| Crystal | Space group | System | Method | Result | experimental value |
|---|---|---|---|---|---|
| LaI3 | P63/m | - | HSE | calculated Eg (direct) 3.29 eV | - |
| monoclinic Ag1 Bi6 S9 | C2/m, no. 12 | - | r²SCAN+rVV10 | net spin moment 0.0 μ_B/atom | - |
| monoclinic I2 O5 | P21/c, no. 14 | - | r²SCAN+rVV10 | calculated Eg (direct) 3.25 eV | - |
| tetragonal Ag1 F3 Zn1 | P4/mmm, no. 123 | - | r²SCAN+U | theoretical density 6.23 g/cm3 | - |
| LiCrVF6 | P42nm | - | GGA-PBE | formation energy -2.7 eV/atom | - |
| triclinic Br3 Cl4 Mo1 O1 W1 | P1, no. 1 | - | r²SCAN+rVV10 | formation energy -1.1 eV/atom | - |
| trigonal Cl6 Cs1 Mo1 V1 | P3m1, no. 156 | - | r²SCAN+U | formation energy -1.6 eV/atom | - |
| monoclinic Br6 Cu1 Fe1 K2 | P21/c, no. 14 | - | r²SCAN+rVV10 | atomic volume 27 Å³ per atom | - |
| orthorhombic As2 S1 | Pmmn, no. 59 | - | r²SCAN+rVV10 | formation energy 0.0 eV/atom | - |
| monoclinic Cs1 Ir1 O4 | C2/c, no. 15 | - | r²SCAN | ε∞ (r2SCAN) 3.48 | - |
| LiSrSb | Pnma | - | GGA-PBE | net spin moment 0.0 μ_B/atom | - |
| orthorhombic Ca1 P1 Pt1 | Pmc21, no. 26 | - | r²SCAN | theoretical density 7.47 g/cm3; ΔE vs. competing phases -113 meV/atom; E_coh per atom 5.01 eV/atom; density of states at the Fermi energy 0.05 per eV per atom | - |
| antifluorite Rb2Te | Fm-3m, no. 225 | - | an optimally tuned hybrid (PBE-based, with a spin-orbit correction) | excess of the minimum direct energy gap over Eg as predicted by the optimally tuned hybrid 0.21 eV | - |
| monoclinic Cr7 Ni2 Sb8 | Cm, no. 8 | - | r²SCAN | theoretical density 7.09 g/cm3; ΔE vs. competing phases 88 meV/atom; E_coh per atom 3.26 eV/atom; density of states at the Fermi energy 0.42 per eV per atom | - |
| orthorhombic Br1 Ga1 Se1 | Pnnm, no. 58 | - | r²SCAN | ε∞ (r2SCAN) 4.94 | - |
| Na2PbI4 | C2/m | - | r²SCAN+rVV10 | atomic volume 38 Å³ per atom | - |
| monoclinic I10 Pb7 S2 | Pm, no. 6 | - | GGA-PBE | theoretical density 5.65 g/cm3; ΔE vs. competing phases 45 meV/atom; E_coh per atom 2.70 eV/atom | - |
| trigonal Cs2 O9 Si2 Ti2 | P-3m1, no. 164 | - | r²SCAN | atomic volume 22 Å³ per atom | - |
| monoclinic B4 Li2 O7 | C2, no. 5 | - | r²SCAN | formation energy -2.5 eV/atom | B4 Li2 O7 (I41cd): formation enthalpy = -804 kcal/mol (298 K) |
| tetragonal B2 O5 Si1 | I-4, no. 82 | - | r²SCAN | ε∞ (r2SCAN) 1.58 | - |
| RhVO4 | P21 | gap: HSE06, wavelength: 589, thickness: 500 | r²SCAN with independent particles and HSE06's gap | IPA optical dielectric constant 11.25 | - |
| orthorhombic Cs1 F6 V2 | Imma, no. 74 | - | PBE+U | formation energy -3.2 eV/atom | - |
| LaIr3B2 | P6/mmm | no spin | r²SCAN | theoretical density 14.70 g/cm3; E_coh per atom 6.99 eV/atom; density of states at the Fermi energy 0.31 per eV per atom | - |
| tetragonal Ba2 F2 Te1 | I4/mmm, no. 139 | - | r²SCANh | net spin moment 0.0 μ_B/atom | - |